Simulation summary

Compound	Symmetry	Case	Functional	Remark	Result	experiment
orthorhombic AlCo₂Zr₂	Immm	(0 1 0) facet, 13.0 Å slab	HISS	-	workfunction 3.83 eV	-
Sr2PbSnO	P4/mmm	-	PBEsol	-	E_f -1.24 eV/atom	-
monoclinic TcRb₂Cl₂I₄	C2/m	(1 1 0) facet, 6.1 Å slab	PBEsol	-	γ_surf 0.07 J m-2	-
orthorhombic CrMg₂SrN₄	Pmn2₁	-	MS-PBEl	-	direction-averaged hole mass m_h (harmonic mean) 1.770 m₀	-
cubic double perovskite NbAlSr₂O₆	-	niobium-site scandium, 1 out of 4	PBEsol	doubtful: the moment doesn't fit the electron count, so bands are partly filled on this k-mesh	calculated largest eigenvalue gap in the neighborhood of the Fermi level 2.921 eV; calculated highest occupied to lowest unoccupied eigenvalue gap 0.000 eV	-
ZnBaP	-	(010) film, approximately 12 Å thick, indexed in the unit cell of the ordered structure	PBEsol	-	VBM depth below vacuum 2.98 eV	-
L12 AlNi₃	-	aluminum-site lithium, 1 out of 8	HSEsol	-	density of states N(E) averaged over approximately E_F ± 0.4 eV 0.234 states/eV per atom; spin polarisation near the Fermi level -21.26 %; total spin magnetic moment of the cell 9.585 μ_B; largest single-site spin moment (m_max) 0.530 μ_B	-
Al5Si	P-62m	(10-10) surface, 16.9 Å film	r2SCAN+rVV10	-	density of states N(E) averaged over approximately E_F ± 0.2 eV 0.394 states/eV per atom	-
rhombohedral Sn₄Pd₂Sb	R-3m	(0001) facet, 9.5 Å slab	PBEsol	-	density of states N(E) averaged over approximately E_F ± 0.2 eV 0.464 states/eV per atom	-
cubic InNiRhZr	F-43m	indium-site gallium, 1 out of 8	r2SCAN	-	substitution energy -0.27 eV	-
PtNb2Te6	C2/m	Mo substituting for Nb, 1 in 10	mBEEF	doubtful: it includes the strain energy of another functional's geometry	substitution energy 1.08 eV	-
Zr2B	R-3m	-	BEEF-vdW	-	density of states N(E) averaged over approximately E_F ± 0.4 eV 0.699 states/eV per atom	-
MgHfN2	R-3m	(10-10) surface, 5.5 Å film	HSE03	doubtful: the gap is so narrow that the bands may be crossed or inverted	calculated smallest direct gap 0.498 eV	-
trigonal Pd₄Sc₃Mg₂	P-3m1	(10-10) facet, 7.9 Å slab	WC	-	density of states N(E) averaged over approximately E_F ± 0.2 eV 0.821 states/eV per atom	-
rhombohedral Sc₃S₂	R-3m	(11-20) facet, 5.3 Å slab	HSE06	-	workfunction 2.95 eV	-
YSc4N5	I4/m	(100) surface, 10.8 Å film	HSE06	-	VBM depth below vacuum 4.00 eV	-
orthorhombic AuCsS	Cmcm	-	PBEsol	-	mean atomic volume 32.5 Å³ per atom	-
tetragonal Ga₂GeTe	I-42d	(1 1 0) facet, 16.8 Å slab	PBEsol	-	γ_surf 0.59 J m-2	-
rhombohedral ZnCo₃	R-3m	(10-10) facet, 4.3 Å slab	PBEsol	-	workfunction 4.61 eV	-
FeAl6	Cmcm	Sn substituting for Al (site 1 of 3), 1 in 24	HSE06	-	substitution energy 1.18 eV	-
Zr3Zn3N	Fd-3m	Si substituting for Zn (12-fold site), 1 in 12	vdW-DF	-	density of states N(E) averaged over approximately E_F ± 0.4 eV 0.632 states/eV per atom	-
orthorhombic PtRh₂Zr₅	Fmmm	neutral antisite platinum on the zirconium sublattice (15-fold site), 32-atom simulation cell, with respect to the elemental phases	PET-OMat-S (machine-learned potential)	-	formation energy E_f -0.88 eV	-
orthorhombic Cu₂SiSe₃	Cmc2₁	silicon-site gallium, 1 out of 6	BEEF-vdW	doubtful: it includes the strain energy of another functional's geometry	substitution energy -0.61 eV	-
trigonal Al₃CrHf₃Ge₂	P31m	neutral native hafnium interstitial, 27-atom simulation cell, with respect to the elemental phases	r2SCAN	-	formation energy E_f 4.26 eV	-
orthorhombic CoTi	Cmcm	(0 0 1) facet, 7.9 Å slab	vdW-DF3-opt1	-	calculated VBM–CBM gap 0.00 eV	bulk CoTi (Pm-3m): band gap = 0 eV (a metal, no gap)
tetragonal AgHfGe₂	P4/nmm	(1 0 1) facet, 3.6 Å slab	r2SCAN+rVV10	-	workfunction 4.57 eV	-
tetragonal Al₅AgCo₄	P4/mmm	(1 1 0) facet, 8.0 Å slab	HSE06	-	workfunction 4.67 eV	-
orthorhombic RuTa	Cmmm	(1 1 0) facet, 9.0 Å slab	LDA	-	density of states N(E) averaged over approximately E_F ± 0.2 eV 0.641 states/eV per atom	-
tetragonal Cr₂ReO₆	P4₂/mnm	-	HSE06	-	calculated VBM–CBM gap 1.36 eV	-
La2Ni2Zn	Immm	(100) surface, 6.5 Å film	r2SCAN	-	density of states N(E) averaged over approximately E_F ± 0.2 eV 0.773 states/eV per atom	-
monoclinic ordered W₀.₂₅Mo₀.₇₅S₀.₅Se₁.₅	Pm	molybdenum-site vanadium (site 2 of 3), 1 out of 6	rVV10	doubtful: the moment doesn't fit the electron count, so bands are partly filled on this k-mesh	calculated largest eigenvalue gap in the neighborhood of the Fermi level 0.598 eV; calculated highest occupied to lowest unoccupied eigenvalue gap 0.000 eV	-
tetragonal Ga₄MnTi	P4/mmm	-	r2SCAN	-	lattice parameter along the a axis 4.374 Å; c 5.327 Å	-